Simulation summary

With the study of doping limits (r2SCAN, against HSE06's band edges), we obtain for KSi in P-43n a p-type doping limit relative to the valence band maximum of -0.07 eV, an n-type doping limit below the conduction band minimum of 0.10 eV and a lower of the n-type and p-type doping limits of -0.07 eV.

Calculations on YScS3 in #62 with the study of doping limits (r2SCAN+rVV10, against HSE06's band edges) yield a p-type doping limit relative to the valence band maximum of -0.28 eV and an n-type doping limit below the conduction band minimum of 0.34 eV.

With the study of doping limits (r2SCAN+rVV10, against HSE06's band edges), we obtain for skippenite (Bi2TeSe2) in R-3m a p-type doping limit relative to the valence band maximum of 0.16 eV and an n-type doping limit below the conduction band minimum of 0.12 eV.

Calculations on PtTeO3 in #62 with the study of doping limits (r2SCAN+rVV10, against HSE06's band edges) yield a p-type doping limit relative to the valence band maximum of 0.26 eV and an n-type doping limit below the conduction band minimum of 1.08 eV.